Computed values

Calculations on V_Ga–Zn_Ga in indium gallium zinc oxide (P2/m, #10) (no cation disorder, net spin moment per supercell 4 μB in charge state +2 and 3 μB in charge state +1) with HSE06 (remark: the same atoms are lower as another defect; from an extrapolated curve; such barriers missed their lab check, and real ones can be far lower) yield a classical capture barrier from the configuration-coordinate curves (electron capture at charge +2) of 1.26 eV, a Marcus capture barrier (electron capture at charge +2) of 1.49 eV and a Marcus capture barrier (hole capture at charge +1) of 0.12 eV.
With HISS, we obtain for the V_F defect in fluorite calcium difluoride (net magnetization 0 μB (q = +1), 1 μB (q = 0)) (remark: such barriers missed their lab check, and real ones can be far lower) a classical capture barrier from the configuration-coordinate curves (electron capture at charge +1) of 0.00 eV and a Marcus capture barrier (electron capture at charge +1) of 0.00 eV.
With r²SCAN, we obtain for Cr on Zn's site in wurtzite ZnO (P63mc) (net spin 2 μB at charge +2 and 3 μB at charge +1) (remark: from an extrapolated curve; such barriers missed their lab check, and real ones can be far lower) a classical capture barrier from the configuration-coordinate curves (electron capture at charge +2) of 0.10 eV, a Marcus capture barrier (electron capture at charge +2) of 0.10 eV and a Marcus capture barrier (hole capture at charge +1) of 0.00 eV.
With DD-r2SCAN, we obtain for the Se_O defect in m-zirconium(IV) oxide (O site with Zr coordination number 3 and average bond distance 2.09 Å, supercell moment 0 μB for charge +4, 1 μB for charge +3, metastable atomic arrangement for charge +4) (remark: it has rearranged away from the named sites; one charge is never the lowest (negative U); the host also self-traps holes; such barriers missed their lab check, and real ones can be far lower) a classical capture barrier from the configuration-coordinate curves (hole capture at charge +3) of 0.02 eV and a Marcus capture barrier (hole capture at charge +3) of 0.04 eV.
Calculations on V_C–S_C in carbon (Fd-3m, #227) (net magnetization 0 μB (q = 0), 1 μB (q = -1)) with r²SCAN (remark: such barriers missed their lab check, and real ones can be far lower) yield a classical capture barrier from the configuration-coordinate curves (electron capture at charge 0) of 1.97 eV and a Marcus capture barrier (electron capture at charge 0) of 1.64 eV.
With HISS, we obtain for a vacancy of O in rutile SnO2 (P42/mnm) (net spin 0 μB at charge +2 and 1 μB at charge +1) (remark: such barriers missed their lab check, and real ones can be far lower) a classical capture barrier from the configuration-coordinate curves (hole capture at charge +1) of 1.05 eV.
Calculations on V_O–Ca_Ga in beta-gallium sesquioxide (O site with 3 Ga neighbours at a mean 1.91 Å and Ga site with 6 O neighbours at a mean 2.00 Å, magnetic moment 1 μ_B at q = +2 and 0 μ_B at q = +1, metastable configuration at q = +2) with DD-r2SCAN (remark: the carrier changes its orbital on the way; the host also self-traps holes; from an extrapolated curve; such barriers missed their lab check, and real ones can be far lower) yield a classical capture barrier from the configuration-coordinate curves (hole capture at charge +1) of 0.01 eV.
Calculations on the Au_Al defect in 2H-aluminium nitride (net magnetization 2 μB (q = 0), 1 μB (q = -1)) with HISS (remark: from an extrapolated curve; such barriers missed their lab check, and real ones can be far lower) yield a classical capture barrier from the configuration-coordinate curves (hole capture at charge -1) of 1.63 eV.